First-principles data

## double perovskite NiMnSc₂O₆ (0 1 0), 10.7 Å thin film
hybrid DFT (HSE06) results
remark: not the ground state
largest local spin magnetic moment μ_spin: 2.759 μ_B

## CoO8Cl2 in R-3
mBEEF results
largest local spin magnetic moment μ_spin: 2.692 μ_B

## Bi₂GdO₄Cl in #123, point defect Te_{Cl}, 1 out of 4
DD-PBE0 results
remark: doubtful
largest local spin magnetic moment μ_spin: 6.824 μ_B

## ZrNa₂F₆ in #162, neutral point defect Zr_{Na}, cell size N_atoms = 27
DFT (r2SCAN) results
remark: doubtful
largest local spin magnetic moment μ_spin: 0.810 μ_B

## CsGdTe4 in P4/nbm, (100) surface, 13.5 Å film
DFT-PBEsol results
largest local spin magnetic moment μ_spin: 6.986 μ_B

## FePtNi2 in I4/mmm, neutral Fe vacancy, 32-atom cell
hybrid DFT (HSE06) results
largest local spin magnetic moment μ_spin: 3.531 μ_B

## BiMg₁₅Te₁₆ in #217
DFT (LDA) results
remark: doubtful
largest local spin magnetic moment μ_spin: 0.001 μ_B

## Fe₂SrO₆ in #162
TASK results
remark: not the ground state
largest local spin magnetic moment μ_spin: 2.835 μ_B

## GaCrF₄ in #15
DFT-PBEsol results
largest local spin magnetic moment μ_spin: 2.502 μ_B

## VGdO₄, film, in (100) orientation,, ≈7 Å thick, O → S substitution at the outermost O sites
EV93 results
largest local spin magnetic moment μ_spin: 6.752 μ_B

## double perovskite IrCeSr₂O₆
DFT-PBEsol results
remark: doubtful: differences from other cells or methods may come from unequal k-meshes, smearings or other settings
largest local spin magnetic moment μ_spin: 0.322 μ_B

## Al₄Mn₅Ta in #123, point defect Cu_{Mn} (site 2 of 3), 1 out of 20
DFT (r2SCAN) results
largest local spin magnetic moment μ_spin: 3.459 μ_B

## CrRbI₃ in #2
hybrid DFT (HSE06) results
largest local spin magnetic moment μ_spin: 3.716 μ_B

## Sn₂VTi₂S₁₀ in #12, ultrathin sheet, 2-layer-thick film
DFT (r2SCAN) results
largest local spin magnetic moment μ_spin: 1.048 μ_B

## Co₃CsO₆ in #12
HISS results
largest local spin magnetic moment μ_spin: 1.015 μ_B

## CrCuBaTeS₂ in #11
PBE0 results
largest local spin magnetic moment μ_spin: 3.195 μ_B

## FeAsO4 in Pmn21, (100) surface, 11.6 Å film
DFT-PBEsol results
remark: not the ground state
largest local spin magnetic moment μ_spin: 3.963 μ_B

## MnCaCs₂F₆ in #225
DFT (LDA) results
largest local spin magnetic moment μ_spin: 4.862 μ_B

## Cr₂O₃ (0 1 0) in #71, 7.7 Å thin film
DFT-PBEsol results
remark: not the ground state
largest local spin magnetic moment μ_spin: 2.884 μ_B

## delafossite GaAgO₂ in #166, point defect Ru_{Ga}, 1 out of 7
DFT (r2SCAN) results
remark: doubtful: two programs disagree under PBEsol
largest local spin magnetic moment μ_spin: 0.859 μ_B

## NbCoNiAl in F-43m, (110) surface, 4.2 Å film
hybrid DFT (HSE06) results
largest local spin magnetic moment μ_spin: 1.731 μ_B

## LiPVO₄F in #2, point defect Mo_{V} (site 1 of 2), dopant: Mo, 25%
HSE12s results
remark: doubtful: differences from other cells or methods may come from unequal k-meshes, smearings or other settings
largest local spin magnetic moment μ_spin: 1.994 μ_B

## AlFe₄VSi₂ (112̄0) in #166, 3.9 Å thin film
WC results
remark: doubtful
largest local spin magnetic moment μ_spin: 1.786 μ_B

## SnTiK₂O₆ in #99, point defect Mn_{Ti}, 1 out of 4
r2SCAN+rVV10 results
largest local spin magnetic moment μ_spin: 0.774 μ_B

## La3Cr2N6 in I4/mmm, (101) surface, 11.2 Å film
HISS results
remark: doubtful
largest local spin magnetic moment μ_spin: 1.894 μ_B

## SnNi₂O₄ in #227
PBEsol+U results
largest local spin magnetic moment μ_spin: 1.734 μ_B

## Al₆BP₇ in #160, neutral point defect V_{P} (site 4 of 7), cell size N_atoms = 56
SCAN+rVV10 results
largest local spin magnetic moment μ_spin: 0.070 μ_B

## CoZnMg₂F₈ in #2
DFT-PBEsol results
largest local spin magnetic moment μ_spin: 2.552 μ_B
alloy formation enthalpy from the C2/m parent compounds Mg₃CoF₈ and Zn₃CoF₈: 0.454 meV/atom

## CuAg₂Co (112̄0) in #160, 5.4 Å thin film
hybrid DFT (HSE06) results
largest local spin magnetic moment μ_spin: 2.084 μ_B

## TlMnAlF6 in P312
r2SCAN+rVV10 results
largest local spin magnetic moment μ_spin: 4.426 μ_B

## Pd₂Co₃Fe₅ (1 0 1) in #123, 10.8 Å thin film
DFT (r2SCAN) results
remark: doubtful: the result may have an error that comes from the set-up or the analysis
largest local spin magnetic moment μ_spin: 3.364 μ_B

## SrMoF6 in Fm-3m, (001) surface, 13.0 Å film
hybrid DFT (HSE06) results
largest local spin magnetic moment μ_spin: 1.296 μ_B